Computed values

With PBEsol on r2SCAN+rVV10 geometries, we obtain for monoclinic P21/c HfO2 (001) sandwiched between O-terminated RuO2(100) electrodes under short-circuit conditions (8 cation planes thick, clamped to the polar phase's lattice, twofold axis a along the polar phase's long axis, rutile RuO2 strained to fit the film, single domain) (remark: not checked against measurements; an electrode reconstructed; an interface reacted; an energy is sensitive to spin; an electrode reconstructed in the reference capacitor) an energy relative to the same capacitor with the film in the polar phase of -10 meV per formula unit and a combined interface and field term in the energy relative to the polar-film capacitor of 0.42 J/m^2.

With RPBE on r2SCAN+rVV10 geometries, we obtain for a shorted Ru(0001)/t-HfO2(100) (P42/nmc)/Ru(0001) capacitor (8 cation planes thick, clamped to the polar phase's lattice, pseudocubic indices, fourfold axis in the plane along the polar phase's long axis, hcp Ru strained to fit the film, abrupt single-domain model) (remark: not checked against measurements; the electrode is strained by up to 6.4%; the film's middle turned polar) an energy relative to the same capacitor with the film in the polar phase of 60 meV per formula unit.

With LDA on r2SCAN+rVV10 geometries, we obtain for monoclinic P21/c ZrO2 (001) sandwiched between Ta-terminated TaN(111) electrodes under short-circuit conditions (8 cation planes thick, clamped to the polar phase's lattice, twofold axis a along the polar phase's long axis, rock-salt TaN strained to fit the film, abrupt single-domain model) (remark: not checked against measurements; an electrode reconstructed in the reference capacitor) an energy relative to the same capacitor with the film in the polar phase of -34 meV per formula unit.